Computed values

Cr2Fe3Ni4 [C2/m] | SevenNet-l3i5 (machine-learned potential) | volume 11 Å³/atom
SnZnSSe [R3m, no. 160] | LDA | volume 26 Å³/atom